When AsGe2P3Zn2 in C2 is calculated with r²SCAN+SOC, the intrinsic carrier concentration at 900 K is 2.9e+16 cm^-3.

When Mg6SiSn2 in Immm is calculated with r²SCAN+SOC (remark: The undoped crystal's own electrons and holes change the coefficient by 10 μV/K or more up to 10¹⁸ per cm³ at 300 K, up to 10¹⁹ at 600 K and up to 10²⁰ at 900 K, and the second set's often at heavier doping and lower temperature too. Those values, of which some even have their sign reversed, hang on the gap, and on giving electrons and holes the same relaxation time. r2SCAN usually makes a gap too narrow. HSE06 gives these bands a gap of 0.26 eV), the intrinsic carrier concentration at 300 K is 1.9e+17 cm^-3, the intrinsic carrier concentration at 600 K is 5.7e+18 cm^-3 and the intrinsic carrier concentration at 900 K is 2.5e+19 cm^-3.

When AgAuGa2Te4 in I-4 is calculated with HSE06+SOC, the intrinsic carrier concentration at 300 K is 1.7e+13 cm^-3, the intrinsic carrier concentration at 600 K is 1.8e+16 cm^-3 and the intrinsic carrier concentration at 900 K is 2.6e+17 cm^-3.

When La3O3Sb in C2/m is calculated with r²SCAN+SOC (remark: The undoped crystal's own electrons and holes change the coefficient by 10 μV/K or more up to 10¹⁸ per cm³ at 900 K, and the second set's often at heavier doping and lower temperature too. Those values hang on the gap, and on giving electrons and holes the same relaxation time. r2SCAN usually makes a gap too narrow. HSE06 gives these bands a gap of 1.26 eV), the intrinsic carrier concentration at 600 K is 1.9e+16 cm^-3 and the intrinsic carrier concentration at 900 K is 9.1e+17 cm^-3.

When BaYCuTe3 in Cmcm is calculated with HSE06+SOC, the intrinsic carrier concentration at 600 K is 3.9e+15 cm^-3 and the intrinsic carrier concentration at 900 K is 1.5e+17 cm^-3.

We ran r²SCAN+SOC on SiSe in Cmc21 (remark: The undoped crystal's own electrons and holes change the coefficient by 10 μV/K or more up to 10¹⁸ per cm³ at 600 K and up to 10¹⁹ at 900 K, and the second set's often at heavier doping and lower temperature too. Those values, of which some even have their sign reversed, hang on the gap, and on giving electrons and holes the same relaxation time. r2SCAN usually makes a gap too narrow. HSE06 gives these bands a gap of 1.01 eV) and found that its intrinsic carrier concentration at 300 K is 1.5e+14 cm^-3, its intrinsic carrier concentration at 600 K is 1.8e+17 cm^-3 and its intrinsic carrier concentration at 900 K is 2.4e+18 cm^-3.

We ran HSE06+SOC on BaIn2 in Imma and found that its intrinsic carrier concentration at 300 K is 3.4e+20 cm^-3, its intrinsic carrier concentration at 600 K is 3.8e+20 cm^-3 and its intrinsic carrier concentration at 900 K is 4.4e+20 cm^-3.

When Ca3Sn2Sr in Pmc2_1 is calculated with HSE06+SOC, the intrinsic carrier concentration at 300 K is 1.5e+14 cm^-3, the intrinsic carrier concentration at 600 K is 1.5e+17 cm^-3 and the intrinsic carrier concentration at 900 K is 2.4e+18 cm^-3.

We ran r²SCAN+SOC on AuSbYb in P6_3mc (remark: The undoped crystal's own electrons and holes change the coefficient by 10 μV/K or more up to 10²¹ per cm³ at 300 K, up to 10²¹ at 600 K and up to 10²¹ at 900 K, and the second set's often at heavier doping and lower temperature too. Those values, of which some even have their sign reversed, hang on the overlap, and on giving electrons and holes the same relaxation time. r2SCAN can close a real gap) and found that its intrinsic carrier concentration at 300 K is 3.7e+20 cm^-3, its intrinsic carrier concentration at 600 K is 8.2e+20 cm^-3 and its intrinsic carrier concentration at 900 K is 1.6e+21 cm^-3.

When BO3Rh in R-3c is calculated with r²SCAN+SOC (remark: The undoped crystal's own electrons and holes change the coefficient by 10 μV/K or more up to 10¹⁸ per cm³ at 900 K, and the second set's often at heavier doping and lower temperature too. Those values hang on the gap, and on giving electrons and holes the same relaxation time. r2SCAN usually makes a gap too narrow. HSE06 gives these bands a gap of 3.13 eV), the intrinsic carrier concentration at 900 K is 1.3e+17 cm^-3.

We ran r²SCAN+SOC on SiTeZr in P4/nmm (remark: The undoped crystal's own electrons and holes change the coefficient by 10 μV/K or more up to 10²¹ per cm³ at 300 K, up to 10²¹ at 600 K and up to 10²¹ at 900 K, and the second set's often at heavier doping and lower temperature too. Those values, of which some even have their sign reversed, hang on the overlap, and on giving electrons and holes the same relaxation time. r2SCAN can close a real gap. HSE06 gives these bands no gap) and found that its intrinsic carrier concentration at 300 K is 7.5e+20 cm^-3, its intrinsic carrier concentration at 600 K is 7.9e+20 cm^-3 and its intrinsic carrier concentration at 900 K is 8.6e+20 cm^-3.

When O12PdSr4Ti3 in P-1 is calculated with r²SCAN+SOC (remark: The undoped crystal's own electrons and holes change the coefficient by 10 μV/K or more up to 10¹⁹ per cm³ at 900 K, and the second set's often at heavier doping and lower temperature too. Those values hang on the gap, and on giving electrons and holes the same relaxation time. r2SCAN usually makes a gap too narrow. HSE06 gives these bands a gap of 2.25 eV), the intrinsic carrier concentration at 600 K is 4.5e+15 cm^-3 and the intrinsic carrier concentration at 900 K is 3.2e+17 cm^-3.

When Ag2GeTe3 in Cmc2_1 is calculated with HSE06+SOC, the intrinsic carrier concentration at 300 K is 4.2e+14 cm^-3, the intrinsic carrier concentration at 600 K is 1.7e+17 cm^-3 and the intrinsic carrier concentration at 900 K is 2.6e+18 cm^-3.

We ran r²SCAN+SOC on stannite-type Cu2HgSiTe4 (remark: The undoped crystal's own electrons and holes change the coefficient by 10 μV/K or more up to 10¹⁸ per cm³ at 300 K, up to 10¹⁹ at 600 K and up to 10²⁰ at 900 K, and the second set's often at heavier doping and lower temperature too. Those values, of which some even have their sign reversed, hang on the gap, and on giving electrons and holes the same relaxation time. r2SCAN usually makes a gap too narrow. HSE06 gives these bands a gap of 0.65 eV) and found that its intrinsic carrier concentration at 300 K is 3.1e+17 cm^-3, its intrinsic carrier concentration at 600 K is 4.2e+18 cm^-3 and its intrinsic carrier concentration at 900 K is 1.4e+19 cm^-3.

When Se2Y in P2_1/c is calculated with r²SCAN+SOC (remark: The undoped crystal's own electrons and holes change the coefficient by 10 μV/K or more up to 10¹⁹ per cm³ at 600 K and up to 10¹⁹ at 900 K, and the second set's often at heavier doping and lower temperature too. Those values hang on the gap, and on giving electrons and holes the same relaxation time. r2SCAN usually makes a gap too narrow. HSE06 gives these bands a gap of 0.54 eV), the intrinsic carrier concentration at 300 K is 9.7e+16 cm^-3, the intrinsic carrier concentration at 600 K is 3.4e+18 cm^-3 and the intrinsic carrier concentration at 900 K is 1.4e+19 cm^-3.

When AuI3Rb in C2/m is calculated with HSE06+SOC, the intrinsic carrier concentration at 600 K is 4.1e+16 cm^-3 and the intrinsic carrier concentration at 900 K is 9.9e+17 cm^-3.

We ran HSE06+SOC on BiMgTeO6 in P-31c and found that its intrinsic carrier concentration at 300 K is 4.6e+20 cm^-3, its intrinsic carrier concentration at 600 K is 7e+20 cm^-3 and its intrinsic carrier concentration at 900 K is 9.6e+20 cm^-3.

We ran r²SCAN+SOC on TlSe-type InGaTe2 in I4/mcm (remark: The undoped crystal's own electrons and holes change the coefficient by 10 μV/K or more up to 10²⁰ per cm³ at 300 K, up to 10²⁰ at 600 K and up to 10²⁰ at 900 K, and the second set's often at heavier doping and lower temperature too. Those values, of which some even have their sign reversed, hang on the overlap, and on giving electrons and holes the same relaxation time. r2SCAN can close a real gap. HSE06 gives these bands a gap of 0.05 eV) and found that its intrinsic carrier concentration at 300 K is 2.6e+19 cm^-3, its intrinsic carrier concentration at 600 K is 5.7e+19 cm^-3 and its intrinsic carrier concentration at 900 K is 9.3e+19 cm^-3.

When S2Ta3 in Aem2 is calculated with HSE06+SOC, the intrinsic carrier concentration at 300 K is 2.6e+19 cm^-3, the intrinsic carrier concentration at 600 K is 7.7e+19 cm^-3 and the intrinsic carrier concentration at 900 K is 1.4e+20 cm^-3.

When AuLaMgP2 in P3m1 is calculated with HSE06+SOC, the intrinsic carrier concentration at 600 K is 2.6e+16 cm^-3 and the intrinsic carrier concentration at 900 K is 7e+17 cm^-3.

When SrZn2As2 in P-3m1 is calculated with r²SCAN+SOC (remark: The undoped crystal's own electrons and holes change the coefficient by 10 μV/K or more up to 10¹⁹ per cm³ at 900 K, and the second set's often at heavier doping and lower temperature too. Those values hang on the gap, and on giving electrons and holes the same relaxation time. r2SCAN usually makes a gap too narrow. HSE06 gives these bands a gap of 1.05 eV), the intrinsic carrier concentration at 300 K is 3.5e+13 cm^-3, the intrinsic carrier concentration at 600 K is 5e+16 cm^-3 and the intrinsic carrier concentration at 900 K is 7.9e+17 cm^-3.

When SSb in P-3m1 is calculated with HSE06+SOC, the intrinsic carrier concentration at 300 K is 1.2e+19 cm^-3, the intrinsic carrier concentration at 600 K is 3.6e+19 cm^-3 and the intrinsic carrier concentration at 900 K is 6.1e+19 cm^-3.

When Ga2PSb in I-42d is calculated with HSE06+SOC, the intrinsic carrier concentration at 900 K is 5e+15 cm^-3.

We ran r²SCAN+SOC on P10Si7Sr in P1 (remark: The undoped crystal's own electrons and holes change the coefficient by 10 μV/K or more up to 10¹⁹ per cm³ at 900 K, and the second set's often at heavier doping and lower temperature too. Those values hang on the gap, and on giving electrons and holes the same relaxation time. r2SCAN usually makes a gap too narrow. HSE06 gives these bands a gap of 1.36 eV) and found that its intrinsic carrier concentration at 600 K is 6.8e+15 cm^-3 and its intrinsic carrier concentration at 900 K is 3.7e+17 cm^-3.

We ran HSE06+SOC on InSe in I4/mmm and found that its intrinsic carrier concentration at 300 K is 1e+18 cm^-3, its intrinsic carrier concentration at 600 K is 1e+19 cm^-3 and its intrinsic carrier concentration at 900 K is 3.2e+19 cm^-3.

When zinc-blende InP in F-43m is calculated with r²SCAN+SOC, the intrinsic carrier concentration at 600 K is 4.3e+14 cm^-3 and the intrinsic carrier concentration at 900 K is 2.7e+16 cm^-3.

When Ca2NSbSr in P4/mmm is calculated with r²SCAN+SOC (remark: The undoped crystal's own electrons and holes change the coefficient by 10 μV/K or more up to 10¹⁸ per cm³ at 600 K and up to 10¹⁹ at 900 K, and the second set's often at heavier doping and lower temperature too. Those values hang on the gap, and on giving electrons and holes the same relaxation time. r2SCAN usually makes a gap too narrow. HSE06 gives these bands a gap of 0.87 eV), the intrinsic carrier concentration at 300 K is 2.5e+14 cm^-3, the intrinsic carrier concentration at 600 K is 1.3e+17 cm^-3 and the intrinsic carrier concentration at 900 K is 1.5e+18 cm^-3.

We ran r²SCAN+SOC on Cd3Te4Zn in I-42m and found that its intrinsic carrier concentration at 600 K is 3.3e+14 cm^-3 and its intrinsic carrier concentration at 900 K is 2.2e+16 cm^-3.

When Al2B28Zn in P1 is calculated with HSE06+SOC, the intrinsic carrier concentration at 600 K is 8.5e+14 cm^-3 and the intrinsic carrier concentration at 900 K is 1e+17 cm^-3.

When Bi2CdSr in I4/mmm is calculated with r²SCAN+SOC (remark: The undoped crystal's own electrons and holes change the coefficient by 10 μV/K or more up to 10²⁰ per cm³ at 300 K, up to 10²¹ at 600 K and up to 10²¹ at 900 K, and the second set's often at heavier doping and lower temperature too. Those values, of which some even have their sign reversed, hang on the overlap, and on giving electrons and holes the same relaxation time. r2SCAN can close a real gap. HSE06 gives these bands no gap), the intrinsic carrier concentration at 300 K is 2.1e+20 cm^-3, the intrinsic carrier concentration at 600 K is 3e+20 cm^-3 and the intrinsic carrier concentration at 900 K is 4.1e+20 cm^-3.

When As3NSn2Zn2 in C2 is calculated with r²SCAN+SOC (remark: The undoped crystal's own electrons and holes change the coefficient by 10 μV/K or more up to 10¹⁹ per cm³ at 300 K, up to 10²⁰ at 600 K and up to 10²⁰ at 900 K, and the second set's often at heavier doping and lower temperature too. Those values, of which some even have their sign reversed, hang on the gap, and on giving electrons and holes the same relaxation time. r2SCAN usually makes a gap too narrow. HSE06 gives these bands a gap of 0.27 eV), the intrinsic carrier concentration at 300 K is 1e+18 cm^-3, the intrinsic carrier concentration at 600 K is 4.3e+18 cm^-3 and the intrinsic carrier concentration at 900 K is 1.1e+19 cm^-3.

We ran r²SCAN+SOC on Ag2SiSnTe4 in Fmm2 (remark: The undoped crystal's own electrons and holes change the coefficient by 10 μV/K or more up to 10¹⁸ per cm³ at 600 K and up to 10¹⁹ at 900 K, and the second set's often at heavier doping and lower temperature too. Those values, of which some even have their sign reversed, hang on the gap, and on giving electrons and holes the same relaxation time. r2SCAN usually makes a gap too narrow. HSE06 gives these bands a gap of 0.70 eV) and found that its intrinsic carrier concentration at 300 K is 2.1e+15 cm^-3, its intrinsic carrier concentration at 600 K is 4.4e+17 cm^-3 and its intrinsic carrier concentration at 900 K is 4.1e+18 cm^-3.